Simulation summary

r2SCAN ΔSCF gives an In atom (with a share of the trapped electrons; neighbours O at 2.14, 2.21, 2.25 and 2.40 Å; nearest metal Ga at 2.89 Å; 1.68 Å from the defect) at an O vacancy (charge 0; the missing O was bonded to 2 In and 1 Ga; nearest metals Ga at 1.6 Å, In at 1.7 Å, In at 2.2 Å, Zn at 3.8 Å and In at 3.9 Å) in amorphous multicomponent oxide with In, Ga and Zn cations in a mole ratio of 2:1:1 (remark: not checked against measurements; a learned potential made the glass) a ΔBE(In 3d) relative to the In mean in the defect-free film of 0.06 eV.

r2SCAN+rVV10 gives wurtzite AlN with Ca on 16.7% of the cation sites and Ti on 16.7% of the cation sites ((0001) film at 0% biaxial strain, one quasi-random Al32Ca8Ti8N48 cell, single domain) (remark: not checked against measurements) a piezoelectric tensor element e33 of 1.49 C/m², a piezoelectric tensor element e31 of -0.59 C/m², a piezoelectric tensor element e15 of -0.29 C/m² and a clamped-film piezoelectric coefficient e31,f of -1.29 C/m².

PBE0-D3(BJ)//ωB97X-D3(BJ) gives InOBr → InO + Br (gas phase) (remark: not checked against measurements) a dissociation energy at 0 K of 2.68 eV.

HSE06 on r2SCAN geometries gives crystalline Si₃Ge (P-4m2) with 7.5×10²⁰ cm⁻³ of N impurities at 2.08% Si-site occupancy (ordered alloy, periodic array of neutral dopants, site beside 4 Si, at the undoped r2SCAN lattice, site symmetry m, no spin-orbit coupling) (remark: not checked against measurements) a calculated host Eg without dopants of 0.907 eV.

r2SCAN+rVV10 on r2SCAN geometries predicts that antimony interstitial in amorphous InGaZnO₄ (charge q = +5, EF − E_VBM = Eg/2, mean of the per-cell minimum-energy sites) (remark: not checked against measurements; a learned potential made the glass) has a formation energy in the Sb-rich limit (bulk Sb reference) of -1.99 eV and an E_sol vs. isolated Sb atom of -4.78 eV.

RPBE predicts that lattice diffusion of Al in fcc Cu (remark: the same calculation in r2SCAN missed its lab check) has an activation enthalpy of diffusion, including any defect formation enthalpy of 1.63 eV.

r²SCAN predicts that a Ga atom (bonded to 5 O at 1.88 to 2.09 Å) in amorphous multicomponent oxide with In, Ga and Zn cations in a mole ratio of 2:2:1 (defect-free, melt-quenched sample 2) (remark: such values missed their lab check; a learned potential made the glass) has a C_Q(⁷¹Ga) of -11.6 MHz and an electric field gradient asymmetry parameter of 0.24.

r2SCAN+rVV10 predicts that the etch step (*Ge)2(*GeH)GeF + HF(g) + HF(g) → (*Ge)2GeF2 + *GeH2 + HF(g) (HF breaking the Ge-Ge dimer bond, with a second HF as the proton's relay) on Ge(100)-2×1 with the dangling bond of every dimer atom saturated by one H (cell area 1.28 nm²) has a ZPE correction to the activation energy from the adsorbed state of -0.08 eV, a ΔE_ZPE of the transition state vs. separated reactants of 0.07 eV, a ΔZPE for co-adsorption of both molecules prior to reaction of 0.15 eV and a ΔZPE of reaction (isolated reactants to isolated products) of 0.01 eV.

DD-PBE0 predicts that interstitial H in amorphous In-Ga oxide (In:Ga = 2:1) (180-atom sample no. 2, Fermi level at the conduction band minimum, against ½H2) (remark: a learned potential made the glass; not checked against measurements) has a ΔEf of the most stable configuration among the sites, q = +1 of -0.74 eV and a formation energy E_f at the most favorable site for charge -1, with the -1 state restricted to the hydride of 0.77 eV.

r2SCAN-D4/SMD//B3LYP-D4 with 12 explicit outer waters predicts that the aqueous ligand exchange [Ni(H₂O)₆]²⁺ + Br⁻ → [NiBr(H₂O)₅]⁺ + H₂O (remark: the same calculation in ωB97M-V/SMD missed its lab check; the method's mean absolute error on like measurements is 1.9 log units) has a log K for binding at 25 °C of -0.2.

r2SCAN+rVV10 gives the band of the symmetric Si-C stretch of CH3 bonded to Si (mixed with the Si-N stretch of N bonded to two C and Si; one mode per cell) at the reacting site after the step N-H* + SiMe2(NMe2)2 → N-SiMe2(NMe2)* + HNMe2 on β-Si3N4(0001) with 6.0 NH2 and 6.0 NH per nm² (1.5 nm² cell) (remark: such values missed their lab check in r2SCAN+rVV10; the product may have lower forms) a harmonic wavenumber of 690 cm^-1 and a harmonic vibrational frequency upon H-to-D isotopic substitution of 594 cm^-1.

r2SCAN with semicore states gives a Zn atom (bonded to 4 O at 1.90 to 2.06 Å) in a-InGaZnO₄ (cooling rate 3 K/ps) (defect-free, melt-quenched sample 1) (remark: such values missed their lab check; a learned potential made the glass) a ⁶⁷Zn NQCC (C_Q) of -24.2 MHz.

CCSD(T)//PBE0-D3(BJ) predicts that the gas-phase reaction Al(iBu)3 + H2O → Al(iBu)2(OH) + isobutane (remark: not checked against measurements) has a ΔH_298K for the reaction of -146.2 kJ/mol.

ωB97M-V//PBE0-D3(BJ) gives the gas-phase reaction SnMe3(NHMe) → SnHMe3 + HN=CH2 (remark: not checked against measurements) a one-step enthalpic barrier at 298 K of 254.9 kJ/mol, a ΔG‡ (298 K, 1 bar), one step of 260 kJ/mol, a ΔG‡ (500 K, 1 bar), one step of 262 kJ/mol and a ΔG‡ (700 K, 1 bar), one step of 264 kJ/mol.

rev-vdW-DF2//r2SCAN+rVV10 predicts that the reaction HCl(g) → Cl(surface) + 1/2 H2(g) on Cl-adsorbed GaAs(110) (θ = 3.0 Cl/nm², initially adsorbate-free surface) (1.35 nm² supercell) (remark: r2SCAN+rVV10 missed its lab check on metals; a rebuilt layer, which a real surface needn't reach) has an average reaction energy from zero to this coverage of -0.86 eV.

r²SCAN predicts that a Mg–Mg defect pair (Mg_Si–Mg_Si) in quartz (silicon dioxide) (P3₂21) (charge state 0) has a Bader partial charge q on one silicon atom lying 4.4 Å from the defect center of 3.21 e, a Bader partial charge q on one oxygen atom lying 4.8 Å from the defect center of -1.64 e and a Bader partial charge q on one oxygen atom lying 4.9 Å from the defect center of -1.64 e.

r2SCAN+rVV10//rev-vdW-DF2 gives the reaction BHOC(CF3)(CHC(CF3)(O))* → BOC(CF3)(CHC(CF3)(O))* + H* on Rh(111) (remark: the same calculation in rev-vdW-DF2 missed its lab check; the slab's lower magnetic state isn't used) an Ea from the adsorbed reactant of 0.03 eV.

HISS predicts that a near-interface O vacancy with 2 N substituted for 2 O beside it, for amorphous Al₂O₃ on amorphous InGaZnO₄ (distance from interface 2 into the amorphous InGaZnO₄: 0.7 Å) (remark: one site in one model; the glass itself may hold the carrier; the defect moves or rebonds away from this site; includes a wider rearrangement of the stack; an unsure charge correction; the same calculation in HSE06 missed its lab check) has an ε(+4/+1) − E_VBM, a-InGaZnO₄ of 2.77 eV and an ε(+4/0) − E_VBM, a-InGaZnO₄ of 2.72 eV.

r²SCAN gives vanadium replacing In in bixbyite indium sesquioxide (Ia3̄) (6-fold O-coordinated In site, mean distance 2.19 Å, total magnetic moment 0 μB for q = +2 and 1 μB for q = +1) (remark: such energies were too low in their lab check) a vertical defect-to-conduction-band transition energy, initial charge +1 of 1.22 eV.

r²SCAN predicts that the NbOI₂-type NbOBr₂ monolayer (at +4% strain along the metal-oxygen chain axis with the other axis held, in a form with no polar shift, on the polar form's lattice) (remark: not checked against measurements) has an energy change on going from the polar form to this one of 412.80 meV per 8-atom cell.

HSE06 (relaxed in HSE06) gives the N-for-O substitution in amorphous In-Zn oxide with 1 In to every 5 Zn (average over sites) (remark: a learned potential made the glass; not checked against measurements, and a related check on crystals missed) a (1+/0) thermodynamic transition level below the conduction band edge of 0.44 eV, a (0/1−) thermodynamic transition level below the conduction band edge of 0.71 eV, a (1+/1−) thermodynamic transition level above the valence band edge of 1.47 eV, a (1+/0) thermodynamic transition level above the valence band edge of 1.65 eV and a (0/1−) thermodynamic transition level above the valence band edge of 1.37 eV.

rev-vdW-DF2 predicts that a layer of adsorbed CH₃O on the Al-terminated γ-TiAl(110) slab (supercell area of 1.37 nm²) has a WF at 0.7 per nm² of 3.94 eV, a Δq_Bader per adsorbate (mean, negative for electron gain) at 0.7 nm⁻² of -0.97 e, a WF at 2.9 per nm² of 3.23 eV, a Δq_Bader per adsorbate (mean, negative for electron gain) at 2.9 nm⁻² of -0.92 e, a WF at 4.4 per nm² of 2.88 eV and a Δq_Bader per adsorbate (mean, negative for electron gain) at 4.4 nm⁻² of -0.93 e.

RPBE//rev-vdW-DF2 gives BH₂N(CH₃)₂* dissociation into N(CH₃)₂* and BH₂* on W(110) (remark: not checked against measurements) a reaction energy for separately adsorbed reactants and products of 0.38 eV.

optB88-vdW//r2SCAN+rVV10 gives the reaction APTES → C9H22NO3Si* + H* (by N-H scission, with the H going to the surface's N; APTES = (3-aminopropyl)triethoxysilane) on clean (100)-oriented TiN surface (surface cell area 1.16 nm²) (remark: r2SCAN+rVV10 missed its lab check on barriers; crowded by its periodic images) an energy barrier with respect to the adsorbed state of 1.43 eV and a TS energy relative to separated reactants of -1.37 eV.

r2SCAN + Boltzmann transport with a constant mean free path gives B2 TiRh (DFT-r2SCAN optimised crystal structure) (remark: not checked against measurements; the lattice has imaginary phonons at 295 K in one or more functionals) a transverse orbital magnetoresistance Δρ/ρ at Bλ = 100 T nm (averaged over three axes) of 0.85 %, a transverse orbital magnetoresistance Δρ/ρ at Bλ = 1000 T nm (averaged over three axes) of 23 %, a three-axis-averaged longitudinal orbital magnetoresistance at Bλ = 100 T·nm of 0.36 % and a three-axis-averaged longitudinal orbital magnetoresistance at Bλ = 1000 T·nm of 9.4 %.

r2SCAN-D4//ωB97X-D3(BJ) gives the gas-phase dissociative electron attachment e⁻ + GaMe2(nBu) → GaMe(nBu) + CH3⁻ (remark: not checked against measurements) a 0 K thermochemical limit for the reaction of 3.11 eV.

HSE gives an O vacancy near the interface of Hf₀.₅Zr₀.₅O₂/SiO₂ on the Si(001) substrate (2.3 Å into the amorphous SiO2 from interface 3, the second interface of SiO2 with Hf0.5Zr0.5O2, at a site bonded to 2 Si) (remark: one site in one model; a metastable level; includes a wider rearrangement of the stack; not converged with the cell's size; this method missed its lab check; includes rebonding) a mass-weighted atomic displacement on charge capture or emission, ΔQ (+2/+1) of 16.5 amu^½ Å.

r2SCAN+rVV10 gives F₂ on the monoclinic HfO₂(1̄11) facet, hydroxylated with 2.3 terminal and 2.3 bridging OH per nm² and carrying 2.3 H₂O per nm² (non-dissociative adsorption, θ = 0.76 nm⁻²) (remark: at best metastable, as a reacted form is lower in r2SCAN+rVV10) a Q_Bader(adsorbate), net of -0.26 e and a ΔE_vac on adsorption of 0.24 eV.

GGA-PBEsol gives an individual Mo atom on the (110) surface of Nb (remark: the same calculation in r2SCAN+rVV10 missed its lab check on barriers) a surface migration energy by the hopping mechanism, easiest direction of 0.441 eV.

r2SCAN+rVV10 gives one Ne atom in amorphous sp²-bonded BN (at one cell's bottleneck, in a ring of 6 B and 6 N atoms, centred 1.88 Å from the nearest atom of the undisturbed glass, closest contact Ne to B 2.17 Å) (remark: not checked against measurements; the glass is a bond-switching model) a bottleneck energy of the easiest permeation path through the glass, relative to the permeant in vacuum of 2.96 eV and a change in the permeation barrier due to zero-point motion of 0.05 eV.

r2SCAN with half a core hole gives an O atom (neighbours Zn at 1.93 Å (which has 4 O), In at 2.07 Å (4 O), Zn at 2.14 Å (5 O), In at 2.55 Å (5 O)) in amorphous multicomponent oxide with In, Ga and Zn cations in a mole ratio of 2:1:2 (quench 1, defect-free, rearranged to lower energy, 1 eV broadening, energies calibrated to expt. ZnO peak) (remark: not checked against measurements; a learned potential made the glass) an O K-edge absorption cross section at the 1st of 4 peaks of 1.01 Mb, an O K-edge XAS intensity at the top of peak 2 of 4 (as a cross section) of 0.90 Mb, a σ_abs at the 3rd of 4 O K-edge peaks of 1.04 Mb and a photoabsorption cross-section σ at O K-edge peak 4 of 4 of 0.42 Mb.

r2SCAN+rVV10 gives the reaction GeH3SiH3(g) + H* → SiH3* + GeH4(g) (exchange with a surface group; the two bonds swap partners) at a surface Ge atom next to Ge on H-covered Si(001)-2×1 (2.36 nm² cell) (remark: its k-points omit Γ, so the gap may be too wide) a lowest unoccupied eigenvalue of the final-state slab (E_vac = 0, any gas-phase product removed) of -3.38 eV.